First-principles data

LaPdPb2 [Cmcm]; PET-OMAD-S (machine-learned potential) (remark: without LO-TO splitting); highest optical phonon frequency at Γ: 177 1/cm
C17Fe5PdO16 [P-1]; rVV10 (remark: without LO-TO splitting); highest optical phonon frequency at Γ: 2054 1/cm
monoclinic ZrTa7C4 [Pm]; PET-MAD-S 1.6 (machine-learned potential) (remark: without LO-TO splitting); highest optical phonon frequency at Γ: 651 1/cm
orthorhombic BaPb3O4 [Cmmm]; MACE-MPA-0 (machine-learned potential) (remark: without LO-TO splitting); highest optical phonon frequency at Γ: 364 1/cm
PtPdNi3 [Imm2]; MACE-MPA-0 (machine-learned potential) (remark: without LO-TO splitting); highest optical phonon frequency at Γ: 224 1/cm
cubic IrGe [F-43m]; HSE12 (remark: without LO-TO splitting); highest optical phonon frequency at Γ: 276 1/cm
tetragonal MgZr2Pt9 [P4/mmm]; SevenNet-l3i5 (machine-learned potential) (remark: without LO-TO splitting); highest optical phonon frequency at Γ: 263 1/cm
MnRu [Pm-3m], on the lattice of MnFe; PBEsol (remark: without LO-TO splitting); highest optical phonon frequency at Γ: 309 1/cm
monoclinic HfO2 [P21/c], -0.75% biaxial strain in the (001) plane; PBEsol (remark: without LO-TO splitting); highest optical phonon frequency at Γ: 783 1/cm [measured: unstrained HfO2 (monoclinic, P21/c): highest zone-centre phonon = 774 cm⁻¹ (highest Raman-active mode, Raman spectroscopy)]
monoclinic C6ClI2N3O6 [C2]; SevenNet-0+D3(BJ) (machine-learned potential) (remark: without LO-TO splitting); highest optical phonon frequency at Γ: 1586 1/cm
tetragonal Hg2MgSTe2 [I-4m2]; PBEsol (remark: without LO-TO splitting); highest optical phonon frequency at Γ: 275 1/cm
hexagonal ordered Hf0.5Zr0.5 [P-6m2], +3% biaxial strain in the (0001) plane; SevenNet-l3i5 (machine-learned potential) (remark: without LO-TO splitting); highest optical phonon frequency at Γ: 125 1/cm
trigonal BeHg2Se2Te [P3m1]; PBEsol (remark: without LO-TO splitting); highest optical phonon frequency at Γ: 509 1/cm
tetragonal MgMn4Se2Te3 [I-4m2]; MACE-MPA-0 (machine-learned potential) (remark: without LO-TO splitting); highest optical phonon frequency at Γ: 259 1/cm
Ir3Ni4 [C2/m]; PET-OMat-S (machine-learned potential) (remark: without LO-TO splitting); highest optical phonon frequency at Γ: 250 1/cm
wolframite-type GaNbO4; PBEsol (remark: without LO-TO splitting); highest optical phonon frequency at Γ: 808 1/cm
RuPdSb [F-43m]; PET-OMat-S (machine-learned potential) (remark: without LO-TO splitting); highest optical phonon frequency at Γ: 213 1/cm
monoclinic In2AlAs3 [Cm]; SevenNet-0 (machine-learned potential) (remark: without LO-TO splitting); highest optical phonon frequency at Γ: 310 1/cm
Fe7Sn7F34 [C2/m]; PBEsol (remark: not the ground state; without LO-TO splitting); highest optical phonon frequency at Γ: 513 1/cm
tetragonal LaScRh2Te2 [P-4m2]; PET-OMat-S (machine-learned potential) (remark: without LO-TO splitting); highest optical phonon frequency at Γ: 207 1/cm
Ba2TiSnO6 [Fm-3m], -0.75% biaxial strain in the (001) plane; PBEsol (remark: without LO-TO splitting); highest optical phonon frequency at Γ: 765 1/cm
monoclinic Rh3Cu7 [Cm]; PET-OMat-S (machine-learned potential) (remark: without LO-TO splitting); highest optical phonon frequency at Γ: 255 1/cm
tetragonal S [I4/mmm], at 2 GPa; rVV10 (remark: without LO-TO splitting); highest optical phonon frequency at Γ: 705 1/cm [measured: S (orthorhombic (rhombic), Fddd) at ambient pressure: highest zone-centre phonon = 473 cm⁻¹ (polycrystal, 300 K, Raman-active Ag internal mode, Raman scattering)]
Ba2PdLi3Ga4 [P-4m2]; PET-OMat-S (machine-learned potential) (remark: without LO-TO splitting); highest optical phonon frequency at Γ: 362 1/cm